At the r²SCAN level, P on Si's site next to a vacancy of Hf in HfSiO4 (space group I41/amd) (charge -1, C1 symmetry, atom: the defect's O, with 1 O and 1 Si as neighbours) (remark: further local modes may be missing) shows a bond angle θ(O-O-Si) of 115 °.

At the r²SCAN level, F incorporated on the O sublattice paired with a vacancy on the Si sublattice in alpha-quartz SiO$_{2}$ (charge +1, C1 symmetry, atom: the defect's O, with 1 O and 1 Si as neighbours) (remark: further local modes may be missing) shows a bond angle θ(O-O-Si) of 111 °.